When YSc₂AlN₄ in Pmm2, No. 25 is calculated with HSEsol (remark: doubtful: it includes the strain energy of another functional's geometry), the energy of mixing ΔE_mix (reference states: YSc₃N₄ and YAl₃N₄, both in space group Pmmm) is 72.87 meV atom⁻¹.